DFT results

RPBE//rev-vdW-DF2 run on Hf(HCl)NCl* dissociation into HfNCl* and HCl* on the Hf/N-terminated HfN(100) surface (remark: freeing the products takes more than this barrier; a reactant or product has no intact minimum) finished: activation energy from the adsorbed reactant = 0.17 eV
HSE06 on r2SCAN geometries run on GaN (hexagonal, P63mc) with 6.25% Sc occupancy on the Ga site (2.7×10²¹ cm⁻³), periodic array of neutral dopants, at the undoped r2SCAN lattice, no spin-orbit coupling (remark: not checked against measurements) finished: energy shift of the top of the valence band on doping, with the cores of the host atoms lined up = -0.099 eV, spectral weight P_Km(k) of the valence band edge state = 91 %, Sc share of the VB edge = 1.0 %, change in CBM energy due to doping, with the host atom cores as reference = 0.099 eV, remaining spectral weight at the bottom of the conduction band = 96 %, atom-projected weight of Sc at the conduction band edge E_C = 0.7 %